DFT results

formula & space group & method & remark & result & experiment \\
\hline
Cu2HgSnSe2Te2 & Fmm2 & DFT-PBEsol & - & density of states within about 0.4 eV of the Fermi level 0.174 states/eV per atom; shear modulus (Hill average) 19.60 GPa; Young's modulus (Hill average) 52.69 GPa; highest zone-centre vibration of the computed cell 204.3 cm⁻¹; Poisson's ratio (Hill average) 0.344; longitudinal speed of sound in a polycrystal 3.515 km/s & - \\
C6 Nb1 Ta2 V3 & P-3m1, #164 & mBEEF & - & density of states within about 0.4 eV of the Fermi level 0.425 states/eV per atom & - \\
AlIn2Se2S2 & C2/m & SG4 & - & density of states within about 0.4 eV of the Fermi level 0.209 states/eV per atom; energy of mixing from In3Se2S2 and Al3Se2S2 in the C2/m structure 32.26 meV/atom & - \\
CaNbO3 & I4/mcm & HISS & - & density of states within about 0.4 eV of the Fermi level 0.249 states/eV per atom; highest zone-centre vibration of the computed cell 735.3 cm⁻¹ & - \\
AlB2-type hafnium diboride & - & DFT-PBEsol & - & density of states within about 0.4 eV of the Fermi level 0.099 states/eV per atom & - \\
Nb1 Pt2 Se8 Sn1 & P2/m, #10 & DFT-HSE06 & - & density of states within about 0.4 eV of the Fermi level 0.216 states/eV per atom & - \\
B4 Hf1 Ni4 Zr1 & Cmmm, #65 & DFT (LDA) & - & density of states within about 0.4 eV of the Fermi level 0.562 states/eV per atom & - \\
Ba2 Ga3 Si1 & P6/mmm, #191 & DFT-HSE06 & - & density of states within about 0.4 eV of the Fermi level 0.363 states/eV per atom & - \\
C1 N5 Nb6 & Amm2, #38 & HSEsol & - & density of states within about 0.4 eV of the Fermi level 0.096 states/eV per atom & - \\
A15 V3Pd & Pm-3n & HSEsol & - & density of states within about 0.4 eV of the Fermi level 0.839 states/eV per atom & - \\
Hf1 In1 Li2 Zn2 & I4/mmm, #139 & DFT-HSE06 & - & density of states within about 0.4 eV of the Fermi level 0.351 states/eV per atom & - \\
Br2 Cl1 Zr1 & Ama2, #40 & OFR2 & - & density of states within about 0.4 eV of the Fermi level 0.671 states/eV per atom & - \\
Ti2Pb & Cmcm & r2SCAN+SOC & - & density of states within about 0.4 eV of the Fermi level 0.919 states/eV per atom & - \\
Mn2SnNi9 & P-3m1 & PBEsol+SOC & - & density of states within about 0.4 eV of the Fermi level 1.083 states/eV per atom; largest spin moment on one atom 3.228 μB; largest orbital moment on one atom, in size 0.019 μB & - \\
Au4 Mn1 & C2/m, #12 & HSEsol & not the ground state & density of states within about 0.4 eV of the Fermi level 0.260 states/eV per atom; largest spin moment on one atom 4.535 μB & Au4 Mn1 (I4/m): ordered moment 4.15 μB (for Mn, ordered alloy) \\
FePdPt2 & P4/mmm & DFT-PBEsol & - & density of states within about 0.4 eV of the Fermi level 1.077 states/eV per atom; spin polarisation near the Fermi level -41.93 %; highest zone-centre vibration of the computed cell 241.8 cm⁻¹; largest spin moment on one atom 3.261 μB; energy of mixing from FePt3 and FePd3 in the Pm-3m structure -8.339 meV/atom & - \\